gaseous WH2Cl2⁺ (doublet, cation of: dichlorodihydridotungsten) was studied in ωB97X-D3(BJ), where its Hirshfeld atomic charge of W equals 0.74 e, its Hirshfeld charge q(H) per atom equals 0.00 e, its Hirshfeld charge q(Cl) per atom equals 0.13 e, its Hirshfeld spin density on W equals 0.94, its Hirshfeld N_α − N_β for each H atom equals 0.02 and its Hirshfeld N_α − N_β for each Cl atom equals 0.01.